W(110)-(2×1)-O (θ = 1/2, 3-fold hollow sites), surface W atom (bonded to O and 10 W, and to C of the adsorbate; 1.1 Å below the adsorbate-free surface's top heavy atom) beside the adsorbed product of the step ZnEt2 → ZnEt* + Et*, adsorption density 0.88 nm⁻²
functional: r²SCAN ΔSCF on r²SCAN+rVV10 geometries
remark: its lab check passed, but had no case like this; the product may have lower forms
W 4f7/2 core-level binding energy relative to E_F (calibrated against one experimental peak): 31.59 eV
W 4f7/2 CLS relative to the substrate component: 0.20 eV
initial-state term of ΔE_B(W 4f7/2) relative to the substrate line: 0.29 eV
relaxation contribution to the W 4f7/2 chemical shift with respect to the substrate peak: -0.09 eV

monoclinic HfO2(010) film contacted on both sides by W(110), W atom (bonded to 10 W at 2.64 to 3.15 Å and 1 Hf at 3.18 Å; 3.8 Å from the defect's centre; in the electrode's outer plane) at C on O's site (1.4 Å outside the electrode's outer plane) in a stack
functional: r²SCAN ΔSCF
remark: atoms' shifts narrowly missed their lab check; one small model of the interface; atoms move off their sites
W 4f7/2 BE (vs. E_F, calibrated to one measured line): 30.53 eV
ΔE_B(W 4f) relative to the electrode-interior average without the defect: -0.50 eV

W(110)/amorphous Al2O3/W(110) with an excess of 6.2 O atoms nm⁻², W atom (bonded to 2 O at 2.06 to 2.14 Å, 1 N at 2.13 Å and 6 W at 2.69 to 3.24 Å; bonded to the added N; in the electrode's outer plane) at N on O's site (1.2 Å outside the electrode's outer plane) in a stack
functional: LAK ΔSCF on r²SCAN geometries
remark: atoms' shifts narrowly missed their lab check; one small model of the interface; the stack has a lower, rebuilt form
W 4f7/2 BE (vs. E_F, calibrated to one measured line): 31.69 eV
ΔE_B(W 4f) relative to the electrode-interior average without the defect: 0.50 eV